ωB97X-D3(BJ) run on gas-phase SiH2Cl2 activation by CuCl through oxidative addition to yield CuH(SiHCl2)Cl (remark: a species has a lower, rearranged form; the path may end in a higher isomer of the product; a species is a high-lying triplet, not what would really form) finished: r(Si···H) in the product (cleaved bond) = 3.91 Å, Si–H Mayer bond order in the product (broken bond) = 0.00, length of the newly formed Cu–Si bond in the product = 2.47 Å, Cu-Si Mayer BO (bond formed, product) = 0.47, length of the newly formed Cu–H bond in the product = 1.52 Å, Cu-H Mayer BO (bond formed, product) = 0.77
PBE0-D3(BJ)//ωB97X-D3(BJ) run on dissociation of gaseous Ti(SH)3 into Ti(SH)2 and SH (remark: not checked against measurements) finished: bond dissociation energy at 0 K = 3.36 eV
r²SCAN run on beta-Si3N4 (P63/m), interstitial N, charge -3 finished: ⟨q_Bader⟩ over 3 N atoms at 4.4 Å from the defect centre = -2.21 e, Bader effective charge of an individual N atom at a distance of 5.2 Å from the defect center = -2.32 e, ⟨q_Bader⟩ over 3 Si atoms at 5.2 Å from the defect centre = 3.07 e
r2SCAN+rVV10 run on Si0.5Ge0.5(100)-(2×1) with one F per dimer atom, etch step (*Ge)2(*SiF)GeF + F(g) → (*Ge)2GeF2 + *SiF• (F• breaking the Ge-Si dimer bond, from the Ge side), 1.22 nm² cell (remark: one random arrangement of the alloy) finished: new Ge–F bond length in the product = 1.73 Å
HSE06 on r2SCAN+rVV10 geometries run on antipolar orthorhombic (Pbca) HfO2 doped with 6.25 cat.% Al, charge-compensated by oxygen vacancies on 1.56% of the O sites, clamped to the polar phase's (001) plane at -3% biaxial strain, in its own lowest orientation, one quasi-random Hf30Al2O63 cell (remark: not checked against measurements) finished: calculated band gap (counting any defect levels) = 5.26 eV
harmonic transition-state theory on rev-vdW-DF2 run on the reaction HCO* → CO* + H* on Co/Si-terminated CoSi(100) (remark: this method missed its lab check on barriers; the saddle is mainly another motion than the bond's breaking) finished: log10 k_fwd (s⁻¹) at 200 °C = 8.7, log10 k_fwd (s⁻¹) at 300 °C = 9.6, log10 k_fwd (s⁻¹) at 400 °C = 10.3, log10 of the backward rate constant in site⁻¹ s⁻¹ at 300 °C and unit coverages = 1.0
DD-PBE0 on HSE06 geometries run on 4H-SiC (P63mc), W on Si's site, 4H polytype, charge 0, spin 1, on the quasi-cubic site of Si, about C3v symmetry finished: total net spin on carbon atoms = 0.32 electrons, total net spin on silicon atoms = 0.33 electrons, total net spin on tungsten atoms = 1.36 electrons
r2SCAN with semicore states run on low-density a-InGaZnO4 (ρ = 4.75 g/cm³), O atom (bonded to 2 In and 2 Zn at 2.06 to 2.16 Å), defect-free, quenched sample 8 (remark: such values missed their lab check; a learned potential made the glass; the sign means little, as η is near 1) finished: nuclear quadrupole coupling constant C_Q of ¹⁷O = -3.00 MHz
optB88-vdW//rev-vdW-DF2 run on the reaction Al(acac)* → Al* + acac* on Al/Ir-terminated IrAl(110), acac: acetylacetonate (remark: this method puts whole depositions too far uphill) finished: ΔE_rxn (species adsorbed separately) = 1.55 eV
harmonic transition-state theory on rev-vdW-DF2 run on CH3CHC(O)CHCCC* + O* → CH2CHC(O)CHCCC* + OH* step on the (211) surface of Ir (remark: this method missed its lab check on barriers) finished: log10 of the forward rate coefficient in s⁻¹ per surface site at 200 °C, for unit coverages of the reactants = -6.9, log10 of the forward rate coefficient in s⁻¹ per surface site at 300 °C, for unit coverages of the reactants = -3.5, log10 of the forward rate coefficient in s⁻¹ per surface site at 400 °C, for unit coverages of the reactants = -1.1, log10 of the backward rate constant in site⁻¹ s⁻¹ at 300 °C and unit coverages = -5.0
TASK run on H_i near the interface of Si0.5Ge0.5 pseudomorphically grown on Si(001), 0.0 Å into the Si from interface 1, bonded to 1 Ge + 1 Si at charge +1, bonded to 1 Si at charge -1 (remark: one site in one model; one charge is only metastable; the same calculation in HSE06 missed its lab check) finished: (0/-1) charge transition level above the VBM of Si0.5Ge0.5 = -0.05 eV
RPBE//rev-vdW-DF2 run on SiCl4* → SiCl3* + Cl* on Ru(0001) (remark: the reactant is unbound in this method, so this means little) finished: E_a from the adsorbed reactant = 0.39 eV
HSE run on V_O near the a-HfO2/a-InGa3Zn2O8 interface, 4.1 Å into the amorphous InGa3Zn2O8 from interface 1, at a site bonded to 1 Ga + 2 In (remark: one site in one model) finished: total spin magnetisation in charge state 0 = 0.00 Bohr magnetons, d(In–In), shortest across the vacancy in the 0 charge state = 2.99 Å
transition-state theory on ωB97M-V//r2SCAN+rVV10 run on OH-terminated amorphous HfO2 (6.7 OH nm⁻²), methoxo(methyl)bis(methylcyclopentadienyl)hafnium adsorbed on a full inhibitor layer of acetic acid (bound by AcOH + OH* → C2H3O2* + H2O; 6.7 per nm²), 1.19 nm² cell, gas at 10 Pa (remark: not checked against measurements; one patch of a glass that a learned potential made; with estimated vibrations) finished: base-10 logarithm of the equilibrium fractional coverage of the intact adsorbate at 250 °C, without reactions = -5.9
PBEsol on r2SCAN geometries run on CW (P-6m2, hexagonal), interstitial copper (Cu_i) diffusion (remark: not checked against measurements) finished: migration barrier within the (001) plane = 3.59 eV, upper limit on the migration energy for diffusion in all three dimensions = 5.74 eV, transition-state solution energy of Cu, highest saddle, vs. elemental bulk Cu = 9.93 eV
RPBE run on InP (F-43m, cubic), in uniaxial strain normal to (110), lateral lattice held finished: true tensile stress σ at ε = 1.2% = 1.17 GPa, true tensile stress σ at ε = 3% = 2.79 GPa, true tensile stress σ at ε = 6% = 5.13 GPa, true tensile stress σ at ε = 9% = 7.00 GPa, true tensile stress σ at ε = 12% = 8.43 GPa, true tensile stress σ at ε = 15% = 9.44 GPa
LAK + Landauer transport run on Σ7 (321)[-111] symmetric tilt grain boundary in L12 Al3Sc (remark: the same calculation in r2SCAN missed its lab check on pure metals' clean boundaries) finished: specific resistance = 1.90 fΩ m², mean reflection coefficient for electrons = 51.7 %, area-normalised Landauer conductance, G/A = 0.2725 ×10¹⁵ S/m²
rev-vdW-DF2 run on beta-Nb2N (P-31m) finished: mean atomic volume = 13.4 A^3/atom
r2SCAN+rVV10 run on unsupported 5-cation-layer (111) slab cleaved from ferroelectric o-Hf0.5Zr0.5O2 (Pca21), polar axis c, Hf and Zr in alternate planes, with 5 H2O taken up on each face per 45 Å² cell (remark: not checked against measurements) finished: polar displacement at the film centre normalised to bulk, projected on the bulk polarisation direction = 75 %, abs. IP polar displacement, cations vs. anions, film center = 0.219 Å, surface-normal component of the polar displacement at mid-thickness (cations vs. anions, toward the positive face) = 0.062 Å
LAK on r2SCAN geometries run on In-Ga-Zn oxide (amorphous, 1:3:2 metal atomic ratio), Ga atom (neighbours O at 1.89, 1.97, 1.97 and 2.06 Å; H at 1.64 Å; nearest metal Ga at 3.02 Å; 1.64 Å from the defect) at interstitial H (charge -1; as H on metal; nearest metals Ga at 1.6 Å, Zn at 1.8 Å, Ga at 3.0 Å, Ga at 3.3 Å and Zn at 3.4 Å) (remark: such values missed their lab check; a learned potential made the glass; usually not the lowest form at this charge; the sign means little, as η is near 1) finished: nuclear quadrupole coupling constant C_Q of ⁷¹Ga = -15.4 MHz, quadrupolar asymmetry = 0.90
PBE0-D3(BJ)//ωB97X-D3(BJ) run on the gas-phase ion-pair formation e⁻ + VCl3(SH) → VCl2(SH)⁺ + Cl⁻ + e⁻ (remark: not checked against measurements; the double hybrid and the other functionals disagree) finished: 0 K thermochemical threshold energy = 8.59 eV
transition-state theory on r2SCAN+rVV10 run on hydroxylated monoclinic ZrO2(-111), with 4.5 bridging OH per nm², reaction [C2H3O2]* + Hf(NMe2)4 → NMe2* + [C2H3O2]Hf(NMe2)3* (Hf(NMe2)4 = tetrakis(dimethylamido)hafnium) at a full inhibitor layer of acetic acid (bound by AcOH + OH* → C2H3O2* + H2O; 4.5 per nm²), less one molecule per cell,, 1.33 nm² cell, gas at 10 Pa (remark: not checked against measurements; an unconfirmed saddle; with estimated vibrations) finished: log10(A / s⁻¹) for the reaction from the adsorbed state at 250 °C = 13.1, log10 of the first-order rate constant for reaction of the adsorbed species, in s⁻¹, at 250 °C = 1.0
r²SCAN run on single Mo impurity atom in glassy SiO2 with 1 OH group to 6 Si, charge 0, mean over cells' lowest sites (remark: this method missed its lab check; the glass is a bond-switching model) finished: nearest-neighbor distance of Mo = 1.68 Å
PBE0-D3(BJ) run on gas-phase reaction SiCl2(NH2)2 → SiCl(NH2)2 + Cl finished: bond dissociation enthalpy at 298 K = 470.5 kJ mol⁻¹, entropy change of the reaction at 298 K and 1 bar = 147 J/(mol K)